According to r2SCAN+rVV10, the tetragonal SnO(001)/orthorhombic Ag$_{2}$O$_{3}$(010) interface has a W$_{sep}$ of 3.88 J m⁻², a minimum distance across the interface d$_{min}$ of 1.97 angstrom and an interface dipole Δ of -1.88 eV.
At the r2SCAN+rVV10 level, the tetragonal CuGaS$_{2}$(101)/perovskite CaSnO$_{3}$(010) interface shows a W$_{sep}$ of 0.76 J m⁻², a minimum distance across the interface d$_{min}$ of 1.87 angstrom and an interface dipole Δ of 0.98 eV.
According to r2SCAN+rVV10, the Ru(0001)/B-type pentoxide-structured Nb$_{2}$O$_{5}$(100) interface (remark: this method failed a lab check: a work of adhesion's change between two substrates) has a W$_{sep}$ of 1.57 J m⁻², an adhesion work (no more than twice the surface energy of the metal) of 1.57 J m⁻² and a contact angle θ of 121 degrees.
At the r2SCAN+rVV10 level, the tetragonal SrHCl(001)/monoclinic V$_{2}$Se$_{9}$(110) interface shows a W$_{sep}$ of 0.21 J m⁻², a minimum distance across the interface d$_{min}$ of 3.18 angstrom and an interface dipole Δ of 0.22 eV.
According to r2SCAN+rVV10, the hexagonal YGa$_{2}$(11$\bar{2}$0)/triclinic Fe$_{3}$Al$_{2}$Si$_{3}$(001) interface (remark: this method failed a lab check: work of separation) has a W$_{sep}$ of 2.85 J m⁻².
According to r2SCAN+rVV10, a bilayer of Nb$_{2}$Se (remark: this method failed a lab check: work of separation) has a work of separation W$_{sep}$ of 0.541 J m⁻².
At the r2SCAN+rVV10 level, the orthorhombic PtSi(100)/tetragonal SrNb$_{4}$O$_{6}$(001) interface shows a W$_{sep}$ of 1.62 J m⁻², a minimum distance across the interface d$_{min}$ of 1.72 angstrom and a contact potential V$_{c}$ of 3.61 eV.
At the r2SCAN+rVV10 level, the Pd(001)/B-terminated CuAl2-structured Mo$_{2}$B(001) interface shows a W$_{sep}$ of 4.51 J m⁻², an adhesion work (no more than twice the surface energy of the metal) of 4.20 J m⁻², a contact angle θ of 0 degrees and a vertical distance across the interface of 1.27 angstrom.
At the r2SCAN+rVV10 level, the cubic Co$_{2}$MnSi(111)/fcc Ni(111) interface shows a W$_{sep}$ of 4.31 J m⁻², a minimum distance across the interface d$_{min}$ of 2.21 angstrom and a contact potential V$_{c}$ of -1.43 eV.
According to r2SCAN+rVV10, the Ni(111)/BaO-terminated cubic perovskite-structured BaTiO$_{3}$(001) interface (remark: the interface didn't stay intact; this method failed a lab check: a work of adhesion's change between two substrates) has a W$_{sep}$ of 0.77 J m⁻², an adhesion work (no more than twice the surface energy of the metal) of 0.77 J m⁻² and a contact angle θ of 133 degrees.
At the r2SCAN+rVV10 level, the hexagonal WS$_{2}$(0001)/rhombohedral MgPSe$_{3}$(0001) interface shows a W$_{sep}$ of 0.28 J m⁻², a minimum distance across the interface d$_{min}$ of 3.53 angstrom and an interface dipole Δ of 0.03 eV.
According to r2SCAN+rVV10, the tetragonal Pb$_{2}$ZrTiO$_{6}$(110) [perovskite (100)]/spinel Co$_{3}$O$_{4}$(100) interface has a W$_{sep}$ of 2.31 J m⁻², a minimum distance across the interface d$_{min}$ of 1.78 angstrom and an interface dipole Δ of -0.28 eV.